DFT results

B3LYP-D4/C-PCM predicts that the second intermediate in the cleavage of the Ta–O bond of the Ta2O5 cluster model TaO(OH)2-OTaO(OH)2 by HF2⁻ in aqueous solution (2 further explicit waters, etchant at 1 mol/L, a path on which the metal first binds the new group; at this point: with the bond whole and a new group other than water on the metal) has a r(Ta–O_leaving) of 1.896 Å.
ωB97X-D3(BJ) predicts that the protonolysis reaction Ta(CH3O)2(CH3)Cl2(g) + CH3OH(g) → Ta(CH3O)3Cl2(g) + CH4(g) has a length of the new tantalum–oxygen bond in the first reaction product of 1.86 Å, a Mayer bond index for the Ta-O bond formed in the first product of 1.19, a charge on Ta in the first product from Hirshfeld population analysis of 0.79 e, an interatomic distance R(H-C) of the newly created bond in the second product of 1.10 Å and a Mayer bond order (MBO) of the newly formed H–C bond in the second product of 1.00.